With PBEsol, we obtain for Li4Mn3Si2 (space group Pm, monoclinic) a theoretical Eg of 0.00 eV.
With r2SCAN, we obtain for Co5NiPt2 (space group P2/m, monoclinic) a crystal density of 12.79 g/cc, a formation energy ΔEcp relative to the most competing phases of 61 meV per atom, a cohesive energy of the solid of 5.01 eV per atom and a Fermi-level density of states of 0.69 per eV per atom.
Calculations on B48Li8Na3Ti19W (space group P6/mmm, hexagonal) with r2SCAN yield a magnetic moment per atom of 0.00 μB per atom.
With r2SCAN, we obtain for RuPt (space group P4/nmm) a cell volume per atom of 14.4 A^3/atom.
With r2SCAN, we obtain for B2C2Pr (space group P4/mbm, tetragonal) (remark: 4f moments left out) a magnetic moment per atom of 0.00 μB per atom.
With r2SCAN+U+rVV10, we obtain for O5TaV (space group P2/c, monoclinic) a shear elastic modulus of 75 GPa and a Young's modulus E of 191 GPa.
Calculations on I2La2O7Ta2 (space group P4_2/m, tetragonal) with r2SCAN yield a cell volume per atom of 17.7 A^3/atom.
With r2SCAN+rVV10, without spin-orbit coupling, averaged at 300 K, over all directions, we obtain for BaPbS2 (space group Amm2, orthorhombic) a mean hole effective mass mh* of 0.64 m_e.
With r2SCAN, we obtain for the (110) surface of Mo2NiRu (space group I4/mmm) (no spin) a surface energy σ of 3.06 J m⁻².
Calculations on Bi5Cl4I4La3O8 (space group Cmm2, orthorhombic) with HSE06 yield a theoretical Eg of 3.12 eV.
Calculations on Cu16Zn7PdSi8Te16S16 (space group P2) with r2SCANh yield a theoretical Eg of 0.31 eV.
Calculations on Cs2Se3Si (space group C2/m, monoclinic) with PBEsol yield a bulk modulus B0 of 13 GPa.
Calculations on ScSbO4 (space group P2/c) with r2SCAN+rVV10 yield a crystal density of 5.51 g/cc and a cohesive energy of the solid of 5.66 eV per atom.
With r2SCAN, we obtain for a neutral C vacancy in C2Nb5 (space group C2/c, monoclinic) (under carbon-rich conditions) an E_f of 2.39 eV.
Calculations on Al3C2CaN (space group P6_3/mmc, hexagonal) with r2SCAN yield a magnetic moment per atom of 0.00 μB per atom.
With r2SCAN, we obtain for the (110) surface of Ca5Mg4V6O24 (space group C2) (remark: may be polar) a surface energy σ of 1.47 J m⁻².